Relaxed structures from a DFT study of interstitial H near the interface of orthorhombic Hf0.5Zr0.5O2(100) on amorphous SiO2

They can include metastable forms and reference structures, such as a clean host or a free molecule. Learned potentials proposed many of the starting structures, and made any amorphous part.

A periodic cell (HHf50O348Si74Zr50, charge -1), relaxed in HSE06:
523
Lattice="11.3553 11.343 0 -11.2586 11.343 0 0 0 25.8547" pbc="T T T"
O -1.602 7.983 0.032
O -1.564 19.324 0.023
O 2.897 6 0.149
O -0.09 10.247 0.066
O -0.051 21.593 0.06
O -6.347 7.647 0.241
O 4.962 7.652 0.244
O -4.503 12.404 0.18
O 6.803 12.412 0.186
O 2.937 17.34 0.162
O 0.367 6.786 0.331
O -4.029 8.845 0.254
O 7.276 8.854 0.268
O -1.935 13.226 0.282
O 9.373 13.233 0.285
O 0.404 18.128 0.318
O -8.849 10.921 0.38
O 2.464 10.93 0.376
O -6.337 15.488 0.406
O 4.963 15.485 0.4
Zr -2.178 4.128 0.964
Hf 1.12 4.981 0.981
Zr -8.845 13.174 0.97
Zr 2.465 13.18 0.959
Zr -2.139 15.469 0.968
Hf 1.15 16.321 0.969
Hf -7.741 9.296 1.07
Hf 3.57 9.317 1.093
Zr -0.002 8.59 1.224
Zr 0.039 19.934 1.214
Zr 4.653 5.846 1.306
Zr -4.463 10.687 1.293
Zr 6.84 10.696 1.3
Zr 4.704 17.181 1.309
Hf -3.072 7.401 1.411
Hf -0.79 11.946 1.444
Hf -5.336 14.13 1.366
Hf 5.966 14.133 1.368
Hf -3.03 18.744 1.415
Hf 10.514 11.949 1.453
O -2.504 10.747 1.752
O 8.796 10.756 1.76
O -7.011 12.971 1.79
O 4.296 12.965 1.778
O -0.344 15.057 1.847
O -0.383 3.723 1.853
O -4.712 6.22 1.875
O 1.868 8.471 1.919
O -4.668 17.562 1.891
O 1.913 19.806 1.888
O 2.022 3.401 2.447
O -5.987 10.095 2.406
O 5.32 10.088 2.411
O -3.569 14.676 2.435
O 7.739 14.676 2.433
O 2.066 14.756 2.439
O 0.934 1.095 2.468
O 0.991 12.433 2.45
O -2.42 5.619 2.591
O 3.183 5.579 2.632
O -1.399 7.936 2.577
O -2.373 16.96 2.599
O -1.353 19.278 2.569
O -7.151 7.926 2.668
O 4.165 7.91 2.675
O -0.267 10.23 2.71
O -4.778 12.367 2.75
O 3.243 16.941 2.651
O -0.226 21.577 2.7
O 6.519 12.372 2.758
O 0.752 17.506 2.933
O 0.709 6.169 2.95
O -3.817 8.715 2.955
O 7.49 8.706 2.967
O 3.023 10.744 3
O -8.29 10.753 3.03
O -5.959 15.406 2.996
O 5.343 15.42 2.986
O -1.508 1.641 3.107
O -1.462 12.979 3.099
Zr 0.264 2.863 3.634
Zr 2.439 7.327 3.63
Zr -6.663 11.858 3.622
Zr 4.634 11.863 3.627
Zr 0.311 14.196 3.623
Zr 2.472 18.68 3.626
Zr -4.243 5.131 3.66
Zr -2.036 9.703 3.737
Zr 9.273 9.699 3.738
Zr -4.205 16.475 3.674
Hf 3.448 4.07 4.015
Hf -1.003 6.31 4.032
Hf -5.653 8.601 3.971
Hf 5.657 8.601 3.984
Hf -10.044 10.891 3.997
Hf 1.274 10.892 3.988
Hf -3.304 13.167 4.027
Hf 8.004 13.17 4.028
Hf 3.484 15.443 4.021
Hf -0.951 17.649 4.027
O 3.592 13.379 4.444
O -0.968 4.25 4.512
O -5.466 6.552 4.471
O 5.828 6.552 4.498
O -3.18 11.118 4.538
O 8.124 11.12 4.534
O -7.746 13.336 4.468
O -0.899 15.599 4.522
O 1.31 20.148 4.508
O 1.307 8.798 4.574
O 0.518 1.298 5.035
O -6.239 10.354 5.026
O 5.108 10.368 5.023
O 0.575 12.625 4.995
O 2.816 5.79 5.085
O -1.733 8.121 5.073
O -3.946 14.913 5.057
O 7.361 14.921 5.053
O 2.809 17.174 5.12
O -1.678 19.444 5.061
O 1.693 3.576 5.232
O -2.825 5.843 5.228
O 1.743 14.904 5.23
O -2.779 17.177 5.228
O -7.349 8.091 5.269
O 3.937 8.127 5.284
O -0.555 10.374 5.288
O -5.051 12.646 5.341
O 6.269 12.659 5.345
O -0.529 21.728 5.278
O 2.584 11.171 5.638
O 0.149 6.536 5.722
O -4.333 8.832 5.666
O 6.987 8.837 5.668
O -8.825 11.104 5.717
O -2.07 13.388 5.744
O -6.547 15.603 5.713
O 4.76 15.64 5.699
O 0.246 17.885 5.715
O 9.231 13.382 5.757
Zr -2.17 4.098 6.309
Zr 4.535 6.369 6.306
Zr 0.098 8.645 6.291
Zr -4.456 10.898 6.293
Zr 6.877 10.911 6.288
Zr -8.954 13.174 6.296
Zr 2.381 13.16 6.284
Zr -2.141 15.433 6.305
Zr 4.631 17.703 6.287
Zr 0.124 19.979 6.279
Hf -3.171 7.444 6.603
Hf -7.66 9.694 6.617
Hf 3.679 9.761 6.635
Hf -0.905 11.98 6.613
Hf 10.419 11.985 6.618
Hf -3.148 18.774 6.606
Hf 1.425 5.204 6.677
Hf -5.396 14.23 6.675
Hf 5.931 14.255 6.656
Hf 1.416 16.485 6.661
H 2.14 7.055 6.838
O -4.876 6.265 7.112
O -4.854 17.593 7.121
O 1.973 19.921 7.133
O -0.352 4.006 7.164
O 8.691 10.847 7.183
O -2.66 10.86 7.186
O -7.122 13.091 7.186
O 4.219 13.158 7.178
O -0.303 15.343 7.172
O 1.823 9.12 7.352
O 0.873 12.481 7.517
O 0.831 1.134 7.595
O -1.366 19.305 7.64
O -1.384 7.96 7.663
O -5.902 10.247 7.652
O 5.435 10.255 7.651
O -3.609 14.783 7.714
O 7.692 14.811 7.721
O 3.198 17.019 7.687
O 3.3 5.493 7.802
O 4.22 8.013 7.849
O -2.494 17.044 7.844
O -0.223 21.566 7.832
O 1.987 3.385 7.939
O -2.536 5.718 7.853
O -7.037 7.998 7.872
O -0.371 10.267 7.853
O 2.05 14.745 7.935
O -4.731 12.507 7.989
O 6.611 12.536 7.97
O -3.783 8.583 8.324
O 7.521 8.58 8.328
O 0.811 17.634 8.334
O -1.519 1.78 8.414
O 0.736 6.171 8.414
O -8.235 10.833 8.376
O 3.149 11.001 8.371
O -1.481 13.114 8.415
O 5.308 15.338 8.417
O -5.956 15.232 8.471
Zr 2.43 7.365 8.738
Zr 0.19 2.916 8.937
Zr -4.363 5.244 8.915
Zr 9.222 9.742 8.891
Zr -2.092 9.758 8.906
Zr 0.248 14.199 8.939
Zr -4.331 16.569 8.917
Zr 2.55 18.79 8.878
Zr -6.514 12.002 8.96
Zr 4.842 12.048 8.964
Hf 1.281 10.676 9.056
Hf -10.086 10.841 9.149
Hf -1.119 6.437 9.214
Hf -1.046 17.762 9.176
Hf -5.602 8.725 9.289
Hf 5.692 8.725 9.303
Hf -3.321 13.291 9.348
Hf 3.483 15.398 9.35
Hf 3.442 4.054 9.369
Hf 8.009 13.302 9.353
O -5.598 6.639 9.687
O 5.703 6.629 9.68
O 1.194 8.674 9.695
O 1.271 20.127 9.655
O -1.011 4.36 9.83
O -0.927 15.702 9.819
O -2.977 11.301 10
O 8.333 11.306 9.977
O 0.794 12.508 9.989
O -7.715 13.305 10.013
O 3.656 13.367 10.03
O 0.641 1.239 10.102
O -6.132 10.49 10.243
O 5.225 10.521 10.22
O -1.645 19.504 10.227
O 2.73 5.88 10.27
O -1.718 8.183 10.256
O 2.784 17.183 10.251
O -2.894 5.997 10.413
O -0.553 10.375 10.373
O -3.936 15.061 10.418
O 7.366 15.079 10.411
O -2.837 17.325 10.398
O -0.533 21.73 10.364
O -7.412 8.225 10.549
O 1.619 3.569 10.629
O 3.972 8.268 10.61
O -5.047 12.815 10.637
O 6.287 12.832 10.631
O 1.655 14.881 10.606
O -4.285 8.983 10.946
O 7.043 8.982 10.934
O 4.733 15.693 11.043
O 0.068 17.906 11.005
O -0.039 6.554 11.06
O 2.289 10.793 11.083
O -9.043 10.861 11.122
O -2.073 13.565 11.128
O -6.583 15.68 11.057
O -2.14 2.235 11.153
Zr 2.232 12.843 11.445
Zr 4.508 17.774 11.444
Zr 0.178 20.018 11.439
Zr -2.254 4.299 11.502
Zr 4.446 6.454 11.45
Zr 0.134 8.671 11.474
Zr -9.085 12.91 11.513
Zr -2.197 15.631 11.48
Hf -1.298 11.741 11.648
Zr -4.578 10.987 11.69
Zr 6.75 10.988 11.678
Hf 10.035 11.772 11.66
Hf -3.074 7.586 11.847
Hf 1.284 16.605 11.836
Hf -3.026 18.913 11.828
Hf 1.241 5.294 11.852
O 6.386 6.411 12.15
Hf -5.348 14.415 12.105
Hf 5.956 14.412 12.093
O -4.923 6.414 12.158
O 1.821 8.246 12.327
Hf -7.964 9.525 12.313
Hf 3.351 9.512 12.339
O 1.865 19.604 12.292
O -0.439 4.008 12.523
O 0.33 12.829 12.52
O -0.386 15.337 12.505
O 0.268 1.5 12.605
O -2.865 11.134 12.606
O 8.462 11.15 12.599
O 3.011 5.834 12.843
O 3.052 17.172 12.819
O -1.425 8.209 12.907
O -1.368 19.545 12.876
O -0.293 21.689 12.94
O -2.535 5.829 12.999
O -0.356 10.359 12.962
O -7.813 12.343 12.982
O 3.487 12.287 12.951
O -2.469 17.159 12.982
O -6.15 10.416 13.086
O 5.183 10.397 13.081
O -5.193 12.632 13.135
O 6.107 12.627 13.116
O 4.62 7.747 13.226
O -6.697 7.764 13.183
O -3.8 15.167 13.229
O 7.489 15.179 13.232
O 1.893 3.289 13.277
O 1.942 14.618 13.251
Si 0.281 2.885 13.413
Si 0.34 14.192 13.364
O -4.027 8.319 13.54
O 7.302 8.3 13.53
Si -5.206 7.27 13.572
Si 6.117 7.255 13.574
O -6.729 14.77 13.574
O 4.566 14.753 13.552
O 0.805 5.858 13.782
Si -6.483 11.871 13.783
Si 4.825 11.853 13.765
O 0.847 17.199 13.755
Si -0.983 9.308 14.036
Si -0.926 20.639 14.012
Si -3.508 5.181 14.144
Si -3.433 16.512 14.136
O -8.601 9.868 14.186
O 2.713 9.866 14.22
Si 2.278 6.14 14.33
Si 2.319 17.472 14.306
Si 3.165 3.526 14.384
Si 3.202 14.853 14.362
O -4.83 6.05 14.614
O -4.753 17.379 14.611
O 0.293 8.757 14.843
O -0.22 13.969 14.813
O 0.347 20.082 14.819
O -0.268 2.681 14.87
O -2.118 9.619 15.148
O 9.205 9.611 15.131
O 2.899 4.903 15.177
O 2.506 7.447 15.227
Si 1.865 8.941 15.21
O 2.937 16.233 15.152
O 2.566 18.785 15.191
Si 1.917 20.275 15.178
O -6.506 12.024 15.412
O 4.802 12.021 15.394
O -2.635 5.003 15.491
O -8.393 13.718 15.488
O 2.905 13.702 15.467
O -2.559 16.339 15.483
O -10.9 11.643 15.997
O 0.392 11.625 15.99
Si -0.25 1.773 16.202
Si -0.2 13.107 16.173
Si -7.157 13.182 16.372
Si 4.143 13.174 16.354
O -1.809 7.364 16.463
O -6.189 14.488 16.549
O 5.101 14.489 16.53
O -1.75 18.705 16.462
Si -2.112 8.952 16.637
O -1.752 12.942 16.581
O 9.553 12.925 16.604
Si -2.042 20.296 16.625
Si -1.919 5.778 16.729
O 1.764 9.552 16.733
Si -1.856 17.119 16.726
O 1.831 20.89 16.697
O -0.525 5.019 17.062
O -0.457 16.371 17.054
Si 0.523 10.495 17.165
Si 0.601 21.836 17.152
O 0.529 2.643 17.319
O 0.591 13.995 17.269
O 7.532 14.405 17.33
O -3.537 9.151 17.436
O 7.795 9.161 17.428
O -0.879 9.685 17.411
O -3.761 14.398 17.359
O -0.804 21.03 17.393
Si 6.072 14.917 17.748
Si -5.221 14.913 17.769
O -7.587 12.747 17.881
O 3.714 12.739 17.863
Si -2.541 13.502 17.866
Si 8.739 13.508 17.865
Si -0.242 3.818 18.124
O -2.698 5.574 18.114
Si -0.166 15.159 18.102
O 6.125 16.492 18.146
O -2.635 16.905 18.111
O -5.167 16.489 18.161
O -10.439 11.317 18.514
O 0.797 11.358 18.514
O -1.587 3.098 18.707
O -3.112 12.254 18.695
O 8.134 12.278 18.702
O -1.502 14.432 18.699
Si -4.251 8.912 18.899
Si 7.09 8.916 18.895
Si -3.996 5.806 19.005
O 5.589 14.087 19.044
Si -3.927 17.149 19.01
O -5.706 14.084 19.065
O -5.863 9.055 19.191
O 5.48 9.065 19.193
O 0.639 4.329 19.349
O -4.023 7.376 19.295
O 7.316 7.379 19.284
Si 4.282 13.188 19.333
O 0.718 15.67 19.325
Si -7.016 13.188 19.35
O 1.289 6.883 19.692
O 1.317 18.236 19.693
O 7.812 9.947 19.91
O -3.543 9.951 19.915
O 0.611 9.363 20.027
Si 0.311 10.929 19.994
Si -2.806 11.379 20.01
Si 8.505 11.398 19.998
Si 0.371 22.283 19.986
O 10.079 11.246 20.111
O -6.569 11.871 20.144
O 4.733 11.876 20.135
O 0.602 20.706 20.076
O -1.247 11.158 20.19
O -3.863 5.058 20.422
Si 1.154 5.425 20.383
O -8.231 8.707 20.428
O 3.111 8.685 20.423
O -7.966 13.999 20.399
O 3.328 14.001 20.378
O -3.803 16.412 20.435
Si 1.21 16.768 20.37
Si 1.569 8.217 20.566
Si -6.627 8.787 20.62
Si 4.712 8.791 20.617
Si 1.588 19.565 20.58
O 2.619 5.077 20.927
O 2.683 16.434 20.905
O -10.262 11.761 21.155
O 1.041 11.755 21.154
O -6.189 15.705 21.236
O 5.12 15.677 21.236
O -3.287 12.225 21.272
O 8.036 12.206 21.289
Si 3.56 3.895 21.444
O -6.111 7.446 21.367
O 5.24 7.457 21.368
Si 3.601 15.235 21.428
O 0.185 5.53 21.679
O -6.257 9.935 21.704
O 5.062 9.946 21.7
Si -6.58 11.504 21.725
Si 4.727 11.513 21.716
Si 6.625 15.949 21.703
Si -4.682 15.961 21.71
O 0.244 16.85 21.672
O 1.054 7.953 22.082
O 1.099 19.276 22.098
O -4.044 14.595 22.264
O 7.28 14.592 22.259
O -8 11.763 22.388
O 3.307 11.768 22.379
Si -4.026 13.002 22.441
Si 7.288 12.999 22.442
O -5.516 12.394 22.55
O 5.791 12.406 22.538
Si -9.571 11.985 22.583
Si 1.734 11.979 22.58
O -4.803 5.763 22.834
Si 0.46 6.637 22.839
Si 0.505 17.953 22.84
Si -5.833 7.016 22.906
Si 5.49 7.03 22.912
O -4.75 17.11 22.85
O 3.349 3.656 23.036
O 3.374 15 23.018
O 1.381 2.117 23.172
O 1.417 13.453 23.166
O 4.106 6.703 23.658
O -0.89 6.777 23.705
O -10.077 10.91 23.693
O 1.236 10.9 23.69
O 4.152 18.012 23.666
O -0.851 18.097 23.697
O -5.126 8.211 23.761
O 6.195 8.223 23.771
O -3.176 12.743 23.795
O 8.127 12.741 23.802
O 1.637 6.247 23.853
O 1.678 17.562 23.859
Si 2.528 14.184 24.139
Si 2.493 2.84 24.152
Si 2.847 6.96 24.678
Si 2.89 18.282 24.677
O -7.96 13.074 24.982
O 3.342 13.08 24.968
O 2.683 8.48 25.191
O 2.736 19.81 25.17
Si -1.093 6.445 25.296
Si -5.414 8.673 25.266
Si 5.893 8.683 25.275
Si -10.161 11.09 25.281
Si 1.151 11.087 25.278
Si -3.317 13.244 25.3
Si 7.989 13.251 25.304
Si -1.058 17.785 25.292
O 1.868 3.576 25.509
O 1.906 14.92 25.497
O -0.57 16.146 25.549
O -0.604 4.807 25.551
O -6.082 10.098 25.648
O 5.223 10.107 25.656
O -3.803 14.744 25.657
O 7.506 14.752 25.658
O 0.595 1.211 25.8
O -2.645 5.9 25.837
O 0.642 12.552 25.788
O -2.608 17.241 25.843
